Calculated properties

* calcium vanadium oxide Ca3VO4 [P2/c, #13]: DFT (PBEsol) maximum atom-resolved spin moment 2.114 Bohr magnetons